Simulation summary

| formula | space group | system | theory | calculated band gap [eV] | observed |
|---|---|---|---|---|---|
| PbSe | Fm-3m | on the lattice of BaSe | HSE06@PBE | 1.20 | unstrained PbSe (phase not stated): band gap = 0.26 eV (298 K, direct, at L, optical absorption) |
| Li2ZrN2 | P-3m1 | +0.8% biaxial strain in the (0001) plane | DFT-PBE | 1.81 | - |